Computed values

compound & symmetry & case & theory & ground-state Bader charge of Y [e] & defect-induced change in the Bader charge on yttrium [e] \\
\hline
cubic yttrium oxide & #206 & native O interstitial (Oᵢ), charge 0, atom: Y with 7 O at 2.25 to 2.43 Å, 2.4 Å from the defect & r2SCAN & 2.21 & 0.01 \\